First-principles data

AsBa2GePt6 in No. 166, (11-20) surface, slab thickness = 6.7 Å
functional: r²SCAN
density of states within about 0.2 eV of the Fermi level: 0.493 states/eV per atom

MgYPt2Si2 in P-3m1
functional: PBEsol
density of states within about 0.2 eV of the Fermi level: 0.404 states/eV per atom
shear modulus (Hill average): 57.29 GPa
Young's modulus (Hill average): 150.4 GPa
elastic constant C11: 269.7 GPa
elastic constant C12: 128.9 GPa
elastic constant C13: 82.62 GPa

F6Na2Th in No. 162, neutral missing Na atom, supercell size: 27 atoms, reference: pure elements
functional: SevenNet-0 (machine-learned potential)
formation energy: 5.02 eV

orthorhombic cadmium metastannate, Au incorporated on the Cd sublattice, site fraction 1/8
functional: HSE06
substitution energy: 4.04 eV

C5Ta2Zr4 in No. 12
functional: HSE06
density of states within about 0.4 eV of the Fermi level: 0.230 states/eV per atom

AlO3Sn in No. 162, (11-20) surface, slab thickness = 5.0 Å
functional: PBEsol
electron affinity: 4.26 eV

Cu2Pt3 in No. 166, (10-11) surface, slab thickness = 9.4 Å
functional: r2SCAN+SOC
remark: doubtful: it includes the strain energy of another functional's geometry
surface energy: 2.04 J/m²

Ga3N2P in No. 157, (10-10) surface, slab thickness = 5.1 Å
functional: GAM
electron affinity: 4.42 eV

GeNiZr in No. 186, (11-20) surface, slab thickness = 4.1 Å
functional: TASK
work function: 4.00 eV

S2Se4SnZr2 in No. 8
functional: HSE06+D3(BJ)
calculated band gap: 0.96 eV

CrNi5 in No. 189, (10-10) surface, slab thickness = 7.4 Å
functional: PBEsol
density of states within about 0.2 eV of the Fermi level: 1.552 states/eV per atom
spin polarisation near the Fermi level: 8.77 %
largest spin moment on one atom: 0.808 μB

Ga5P3Sb2 in No. 44, (100) surface, slab thickness = 8.1 Å
functional: MS-B86bl
remark: doubtful: it includes the strain energy of another functional's geometry
surface energy: 0.52 J/m²

Mn4Pd8MgInBi2 in C2/m
functional: r²SCAN
formation energy: -0.45 eV per atom

HgPbSn2Te4 in No. 47, Au incorporated on the Sn sublattice, site fraction 1/8
functional: PET-OMat-S (machine-learned potential)
substitution energy: 0.96 eV

MnCo4 in I4/m, (100) surface, 8.2 Å film
functional: SevenNet-0 (machine-learned potential)
surface energy: 2.03 J/m²

Ge4MoV in No. 67
functional: PET-OMat-S (machine-learned potential)
volume: 15.2 Å³ per atom

GePd4Pt2Si2 in No. 1, Fe incorporated on the Pt sublattice (3-fold site), site fraction 1/6
functional: PBEsol
density of states within about 0.4 eV of the Fermi level: 0.292 states/eV per atom
spin polarisation near the Fermi level: -31.13 %
net spin moment of the cell: 2.38 μB
largest spin moment on one atom: 2.476 μB

In5Ga3As3Sb5 in Cm, neutral As vacancy (site 3 of 3), 32-atom cell
functional: r²SCAN
mean outward shift of the defect site's first shell of neighbours: -0.568 Å
largest shift of a host atom: 2.627 Å

Al4MnPd3 in No. 123, (110) surface, slab thickness = 8.4 Å
functional: PBEsol
density of states within about 0.2 eV of the Fermi level: 0.440 states/eV per atom
spin polarisation near the Fermi level: -22.15 %
largest spin moment on one atom: 3.006 μB

Ba3Ti2PbO9 in Amm2, neutral Pb-on-Ba antisite (site 1 of 2), 30-atom cell
functional: r²SCAN
calculated widest gap near the Fermi level: 1.143 eV
calculated gap between filled and empty levels: 1.143 eV

C3NbTaV in No. 107, (110) surface, slab thickness = 8.7 Å
functional: PBEsol
work function: 3.82 eV

FeSn2Zr6 in No. 189, neutral Zr self-interstitial, supercell size: 27 atoms, reference: pure elements
functional: HSE06
remark: doubtful: it includes the strain energy of another functional's geometry
formation energy: 3.91 eV

MoNi3Ga2 in P4/mmm
functional: TM
density of states within about 0.4 eV of the Fermi level: 0.695 states/eV per atom

CuK2NbSe4 in No. 70, (100) surface, slab thickness = 4.3 Å
functional: r2SCAN+D3(BJ)-ATM
remark: doubtful: a missing or small moment may come from starting with too little spin, or none
work function: 3.68 eV

FeGa4In in No. 140
functional: vdW-DF2
magnetic moment: 0.29 μB per atom

Ba2BrP7 in No. 11, I incorporated on the Br sublattice, site fraction 1/4
functional: DD-r2SCANH
calculated widest gap near the Fermi level: 2.679 eV
calculated gap between filled and empty levels: 2.679 eV

Cd4MgS3Se2 in No. 1, neutral antisite Mg on the Cd sublattice (next to 3 S and 1 Se), supercell size: 30 atoms, reference: pure elements
functional: PET-OMat-S (machine-learned potential)
formation energy: -1.42 eV

MgSe2Zn in No. 187
functional: r²SCAN
volume: 23.5 Å³ per atom

Pt2Se10Ta2Zr in No. 156, Sb incorporated on the Pt sublattice (site 2 of 2), site fraction 1/6
functional: rVV10
substitution energy: 0.90 eV

Ag3Au2La4 in No. 164, neutral antisite Au on the La sublattice (7-fold site), supercell size: 36 atoms, reference: pure elements
functional: PBEsol
formation energy: 0.47 eV

Ir3RhSi4 in No. 6
functional: OFR2
density of states within about 0.4 eV of the Fermi level: 0.368 states/eV per atom

KNa2O4V in No. 121, (100) surface, slab thickness = 8.6 Å
functional: vdW-DF-cx
electron affinity: 2.53 eV